r2SCAN meta-GGA gives orthorhombic BeAl2GeO6 (Pmn21) a formation enthalpy of -2.77 eV atom⁻¹.